DFT results

## TiCoNiAl in P4mm
DFT-PBEsol results
lowest zone-center optical phonon frequency (negative if imaginary): 155.2 1/cm